Calculated properties

H-covered InP(001)-2×2, reaction Zn(CH3)2(g) + H* → ZnCH3* + CH4(g) (exchange with a surface group; the molecule's C atom bonds to the surface group's H atom, and the rest of the molecule stays on the surface) at a surface P atom, one H on each dimer, 1.39 nm² cell | transition-state theory on rev-vdW-DF2//r²SCAN+rVV10 (remark: not checked against measurements) | log10 of the reaction rate per free site in s⁻¹ from the gas at 1 Torr and 400 °C -2.1 | log10 of the reaction rate per free site in s⁻¹ from the gas at 1 Torr and 550 °C -1.3 | log10 of the reaction rate per free site in s⁻¹ from the gas at 1 Torr and 700 °C -0.7 | log10 of the rate constant in s⁻¹ from the adsorbed state at 400 °C 5.7 | log10 of the rate constant in s⁻¹ from the adsorbed state at 550 °C 6.9 | log10 of the rate constant in s⁻¹ from the adsorbed state at 700 °C 7.8
B4 zinc monoxide, As_{Zn} defect, defect charge of +1 | PBEsol (partly with r²SCAN force constants) + T-matrix (remark: not checked against measurements; the defect's scattering is probably a little low; a charged defect's resonance can depend on the cell's size; rough, as an atom is too loosely held to be harmonic; rough, as it relaxed to another structure than r2SCAN's; that move may be an artifact of one k-point) | lowest phonon scattering resonance frequency (sharp or broad) from phase-shift analysis 0.82 THz
cubic diamond (carbon), Ru_{C} defect, charge +1, spin 1/2, about D2d symmetry, nucleus: C with 4 C at 1.54 to 1.56 Å, 2.96 Å from the atom with the most spin, mean of 8 alike | PBEsol on HSE06 geometries (remark: another electronic state than HSE06's; not a gapped ground state in this method) | ¹³C isotropic hyperfine parameter a_iso -0.66 MHz | b(¹³C) (where A∥ = a + 2b) 0.24 MHz | Voronoi spin population of the atom 0.002 electrons
P absorbed interstitially just under the (10-10) surface of Ru, 1.4 P atoms/nm², lowest-energy site 2.15–4.3 Å below the surface | rev-vdW-DF2 (remark: this method missed its lab check on pure metals; metastable, as a structure with a displaced host atom lies over 1 eV lower) | absorption energy of P relative to PH3(g) − 3/2 H2(g) (negative = exothermic) 2.95 eV | ΔE vs. P(ads) 5.61 eV
reaction WH2Cp2* + O* → WH2(cyclo[CCHCHCHCH])(Cp)* + OH* on W(110) | optB88-vdW//rev-vdW-DF2 (remark: the same calculation in rev-vdW-DF2 missed its lab check; an adsorbate's ring lies on the surface, and has nearly left its metal) | activation energy E_a (reference: reactants adsorbed separately) 1.58 eV
the aqueous cleavage of the Si-Si bond of SiH2(NH2)-SiH3 (a cluster model of silicon-rich nitride) by water, 3 further explicit waters, in pure water, associative path | ωB97M-V/SMD//B3LYP-D4 (remark: this method missed its lab check) | largest free energy barrier at 25 °C measured from the reactants or any preceding minimum 71.7 kJ/mol | log10(k_Eyring/s⁻¹) per bond at 25 °C in pure water 0.2
Ca interstitial in a-TiO2, +2 charge state, average over supercells | r2SCAN (remark: not checked against measurements; a learned potential made the glass; a lower path may be missing) | migration barrier over 10 Å from the lowest-energy site 2.88 eV
bixbyite diindium trioxide (space group Ia-3, No. 206), N_{O} defect, charge state +3, 2 unpaired electrons, off-center N | PBEsol (partly with r²SCAN force constants) + T-matrix (remark: not checked against measurements; the defect's scattering is probably a little low; a charged defect's resonance can depend on the cell's size; leaves out scattering by the defect's spin or reorientation; rough, as an atom is too loosely held to be harmonic) | lowest phonon scattering resonance frequency (sharp or broad) from phase-shift analysis 1.3 THz